According to PBEsol ΔSCF on HSE06 geometries, a Ge atom (bonded to 1 O at 1.76 Å and 3 Ge at 2.52 to 2.67 Å; 1.4 Å from the defect's centre; 1.4 Å into the Ge from the interface) at an O vacancy (charge 0; 0.9 Å into the Ge from the interface) in a stack of GeO2 on (001) germanium (remark: atoms' shifts narrowly missed their lab check; one small model of the interface) has a core-level Ge 2p binding-energy shift (relative to the mean line inside the Ge without the defect) of 0.41 eV, an initial-state part of the Ge 2p shift (relative to the mean line inside the Ge without the defect) of 0.19 eV and a final-state (screening) part of the Ge 2p shift (relative to the mean line inside the Ge without the defect) of 0.22 eV.